interstitial sulfur impurity in an asymmetric Σ75 coincidence boundary of fcc copper, (3 4̄ 0)/(2 1̄1 10), 52.2° (site ranked 2 of 62 by stability with a machine-learned interatomic potential (1 = most stable), 1.04 solute atoms/nm²) was studied in r2SCAN (remark: not checked against measurements), where its segregation energy vs. lowest-energy bulk site in Cu (E_seg < 0: bound) equals -1.11 eV.